{"compound": "InGaZnO4 in the amorphous state", "system": "O atom (of a hydroxyl; neighbours Ga at 1.88 Å (which has 4 O), Ga at 2.06 Å (6 O), In at 2.57 Å (6 O); H at 1.015 Å; 1.01 Å from the defect) at interstitial H (charge -1; as a hydroxyl; nearest metals Ga at 2.4 Å, Ga at 2.5 Å, Ga at 2.7 Å, In at 2.8 Å and Ga at 2.9 Å)", "method": "DFT-r2SCAN", "remark": "such values missed their lab check; a learned potential made the glass; it may ionize in a larger cell; metals trap two of the electrons, and in HSE06 such forms are almost never as stable as charge +1", "quadrupole coupling C_Q of ¹⁷O [MHz]": 4.60, "field-gradient asymmetry η": 0.62}
{"compound": "α-cristobalite SiO2(101) with a single-silanol density of 4.9 nm⁻²", "system": "band of the Si-O stretch of OH bonded to Si (mixed with the bend of OH bonded to Si; motion of the slab's own bonds; 4 modes per cell) at the reacting site before the step O-H* + GaMe3 → O-GaMe2* + CH4, 1.6 nm² cell", "method": "r2SCAN+rVV10", "remark": "such values missed their lab check in r2SCAN+rVV10", "harmonic wavenumber (intensity-weighted mean) [cm-1]": 915, "harmonic wavenumber with D in place of H [cm-1]": 868}